TPSSh predicts that SrCdH4F8 (space group F222, no. 22) (remark: doubtful: it includes the strain energy of another functional's geometry) has a mixing energy relative to SrH2F4 and CdH2F4 in the Fddd structure of 2.305 meV/atom.

GGA-PBEsol gives the (110) surface of ScHfCu (space group I4mm) (11.1 Å film) a surface energy σ of 1.5 J/m^2.

r²SCAN predicts that Mn2CoPtNi8 (space group P2/m, no. 10) has a D(E) averaged from about 0.4 eV below to about 0.4 eV above EF of 0.811 states/eV per atom, a degree of spin polarisation around EF of -53.13 % and a largest on-site spin moment of 3.647 μB.

BEEF-vdW predicts that V3Pd4 (space group P6/mmm, no. 191) has a D(E) averaged from about 0.4 eV below to about 0.4 eV above EF of 0.945 states/eV per atom.